Simulation summary

At the LDA level, a 2D form of monoclinic SnSSe [C2/m] (2 monolayers) shows a valence band maximum below the vacuum level of 6.29 eV.

At the PBEsol level, an orthorhombic YTlBr4(010) slab [Cmmm] (thickness t = 20.9 Å) shows a valence band maximum below the vacuum level of 6.47 eV.